DFT results

[LAK] KSrAs [P4/nmm, tetragonal]: electron band mass = 0.27 mₑ
[GGA-PBEsol] FePdS2 [P-6m2], -1% uniaxial strain along [0001] (remark: doubtful): c-axis lattice parameter = 7.196 Å, minimum distance from S to its nearest neighbors = 2.227 Å
[mBEEF] Y2Pt4ZnPb3 [P-4m2, tetragonal]: N(E) within ~0.2 eV of EF = 0.475 states/eV per atom
[SevenNet-0 (machine-learned potential)] Ba2Zr2S5 [P4/mmm]: c44 = 15.67 GPa, Poisson's ratio (Voigt–Reuss–Hill average) = 0.339, aggregate compressional wave velocity VP = 4.457 km/s, S-wave velocity of the polycrystalline material = 2.200 km/s, Debye temperature from elastic constants = 247.0 K
[GGA-PBEsol] Zn2SSe [Pmn21, orthorhombic]: average volume per atom = 20.8 Å^3/atom
[GGA-PBEsol] CsCuCoS2 [I-4m2], +3% uniaxial strain along [001]: lattice parameter a = 3.808 Å, c-axis lattice parameter = 14.23 Å, theoretical density = 5.141 g/cm³, average nearest-neighbor distance = 2.545 Å, minimum distance from Co to its nearest neighbors = 2.301 Å, longest Co bond length in the first coordination shell = 2.301 Å
[HSE] Ag2HfSO6 [Fm-3m, cubic], at a pressure of 2.5 GPa: calculated VBM–CBM gap = 3.89 eV
[GGA-PBEsol] Mg4HgPbSe4Te2 [Cm, monoclinic], (010)-plane biaxial strain: -3%: hole effective mass (harmonic mean over directions) = 1.104 mₑ, strain energy = 5.129 meV atom⁻¹, mean in-plane stress (negative in compression) = -0.814 GPa
[HSE06+D3] C4H3As3 [Pc, monoclinic]: average volume per atom = 18.1 Å^3/atom
[r²SCAN] WFe3Si2 [P4/mmm, tetragonal], at a pressure of 12 GPa: average volume per atom = 10.7 Å^3/atom
[BEEF-vdW] Y2ZnIn [Amm2, orthorhombic]: N(E) within ~0.2 eV of EF = 1.043 states/eV per atom, mean magnitude of the group velocity on the Fermi surface = 2.729 10⁵ m/s, E − E(P4/mmm) = 72.74 meV atom⁻¹
[HSE06+D3] C5FeO5 [C2/c, monoclinic], at a pressure of 1 GPa (remark: doubtful): hole effective mass (harmonic mean over directions) = 5.763 mₑ